Computed values

[GGA-PBEsol] otherwise hydrogen-covered silicon (110) face, band of the Si-H stretch of SiH bonded to three Si (2 modes per cell) at the reacting site before the step SiH2CH3* → SiH* + CH4(g) (at two bonded surface atoms (Si-SiH2CH3 and Si-H)), cell area 1.3 nm²: average length of the stretching bonds = 1.509 Å
[transition-state theory on r²SCAN+rVV10 (no better than guessing on published processes)] clean cobalt (0001) versus OH-terminated amorphous SiO2 (4.1 OH/nm²), initial uptake of tricarbonyl(trimethylenemethane)ruthenium after the inhibitor aniline (100 Pa; a layer with a one-molecule gap in each cell wherever it stays), p_precursor = 10 Pa (remark: this method missed its lab check on sticking probabilities; first steps on ideal surfaces, not a film's selectivity; one patch of a glass that a learned potential made; the reference surface relaxed to a lower form; the slab has a lower form; this approach missed its lab check on selectivity; uptake on Co(0001) is rough): log10(R_Co(0001)/R_SiO2) for uptake at 150 °C = 7.6